Computed values

low-density amorphous structure of InGaZnO4 at 5.53 grams per cubic centimetre, O atom (bonded to 2 Ga and 1 Zn at 1.85 to 2.02 Å), defect-free, melt-quenched sample 2 / HSE06 on r2SCAN geometries (remark: such values missed their lab check; a learned potential made the glass; the sign means little, as η is near 1) / quadrupole coupling C_Q of ¹⁷O 5.68 MHz